{"formula": "Cu3GeS4", "sg": "No. 121", "xc": "r2SCAN", "net magnetic moment μ [μB/atom]": 0.00}
{"formula": "In2SbSe", "sg": "P4/mmm", "xc": "r2SCAN+rVV10", "equilibrium crystal shape (ECS) elongation": 1.18, "flatness of the crystal's equilibrium form": 1, "fraction of the Wulff shape covered by the predominant {hkl} family [%]": 60, "average surface energy of the equilibrium crystal shape [J m-2]": 0.473, "E_f of a 5 nm nanoparticle [eV atom⁻¹]": -0.257, "particle sphericity from the Wulff construction": 0.87}
{"formula": "Sn2Ge2O7", "sg": "No. 2", "xc": "a search for surface states (r2SCAN)", "calculated in-gap extent of unoccupied surface states below the bulk CBM [eV]": 0.49, "calculated extension of filled surface states into the gap from the valence band edge [eV]": 0.00, "calculated total in-gap energy width of surface states [eV]": 0.49}
{"formula": "Zr3Ge", "sg": "No. 86", "case": "Be at an interstitial site", "xc": "r2SCAN", "E_b of one added Be atom [eV]": -0.94, "ΔV_rel(Be_i) [Å^3]": 10.6, "total magnetic moment of the cell with one extra Be atom relative to the pristine cell [Bohr magnetons]": 0.00}
{"formula": "Zr2Pd3Cu", "sg": "No. 99", "xc": "r2SCAN", "ρ_calc [g/cm^3]": 9.34, "energy relative to the most stable decomposition products [meV per atom]": -9, "cohesive energy E_c [eV atom⁻¹]": 5.26, "DOS at E_F [per eV per atom]": 0.30}
{"formula": "MgZnSe2", "sg": "No. 115", "case": "Ge on the Se site", "xc": "r2SCAN+rVV10, against HSE06's band edges", "donor level below the CBM [eV]": 1.92, "acceptor transition level relative to the valence band maximum [eV]": 1.66, "deepest defect level measured from the nearest band edge [eV]": 1.28}
{"formula": "Sr2(O2)F2", "sg": "No. 12", "xc": "HSE06", "calculated min. direct gap [eV]": 5.84, "calculated band-gap energy (incl. SOC) [eV]": 5.47}
{"formula": "CaSmAlO4", "sg": "I4mm", "xc": "r2SCAN+rVV10", "effective mass of electrons [m₀]": 0.56}
{"formula": "Mn5GeSi2", "sg": "No. 38", "case": "C at an interstitial site", "xc": "r2SCAN", "E_b of one added C atom [eV]": -0.22, "ΔV_rel(C_i) [Å^3]": -1.9, "total magnetic moment of the cell with one extra C atom relative to the pristine cell [Bohr magnetons]": -2.3}
{"formula": "Ti4AlSi7", "sg": "No. 25", "xc": "r2SCAN", "mean atomic volume [Å³ per atom]": 14.3}
{"formula": "TmCuMo2O8", "sg": "P2/c", "xc": "HSE06", "remark": "4f levels left out", "calculated energy gap [eV]": 1.93}
{"formula": "Ti6AuSb", "sg": "No. 200", "case": "(110) slab", "xc": "r2SCAN", "surface energy [J m-2]": 2.00}
{"formula": "Rb2CeTe3O12", "sg": "No. 166", "case": "(01-12) slab, slab: large", "xc": "learned potential, on a structure that it relaxed and DFT didn't", "MLIP adsorption energy of OH at the MLIP-relaxed geometry, without DFT relaxation [eV]": 1.924}
{"formula": "Ag2ZnSiTe4", "sg": "No. 82", "case": "temperature: 300, carriers: electrons, doping: 19", "xc": "r2SCAN's bands with HSE06's correction to the gap (with spin-orbit coupling)", "calculated band-gap energy (incl. SOC) [eV]": 1.39}
{"formula": "CdTi4N3", "sg": "No. 194", "xc": "r2SCAN", "mean atomic volume [Å³ per atom]": 11.8}
{"formula": "ZrTaN", "sg": "No. 156", "xc": "r2SCAN", "elastic shear modulus [GPa]": 123, "Young modulus [GPa]": 314}
{"formula": "Sc3Cu4Si4", "sg": "No. 71", "xc": "r2SCAN+rVV10", "net magnetic moment μ [μB/atom]": 0.00}
{"formula": "Mg7GaV8O16", "sg": "No. 2", "xc": "r2SCAN", "bulk modulus K [GPa]": 172}
{"formula": "Bi10Te3", "sg": "No. 166", "case": "(10-14) slab", "xc": "r2SCAN", "surface energy [J m-2]": 0.35}
{"formula": "Mn5Al", "sg": "No. 65", "case": "compare: mixture", "xc": "PBEsol against the same mixture relaxed again", "PBEsol decomposition energy ΔE_decomp (compound minus competing-phase mixture) [meV per atom]": -10}
{"formula": "MgCu8", "sg": "No. 139", "case": "(301) slab", "xc": "RPBE", "remark": "relaxed again to a volume 9% larger than its try's", "E_ads(H) from RPBE [eV]": -0.10, "E_ads(S) from RPBE [eV]": -1.21, "ΔE_H* − ΔE_S* (RPBE) [eV]": 1.11}
{"formula": "Ni", "case": "(111) slab, slab: large", "xc": "r2SCAN", "r2SCAN-calculated hydrogen adsorption energy ΔE_H [eV]": -0.51, "ΔE_CO* (r2SCAN) [eV]": -1.762, "r²SCAN adsorption energy difference ΔE_H − ΔE_CO [eV]": 1.26}
{"formula": "HgCdO2", "sg": "No. 12", "xc": "r2SCAN", "O2 release energy [eV per molecule]": 1.80, "first-step weight loss due to O2 release [%]": 4.6}
{"formula": "Y8Rh5C12", "sg": "No. 12", "case": "(201) slab", "xc": "r2SCAN", "surface energy [J m-2]": 1.57}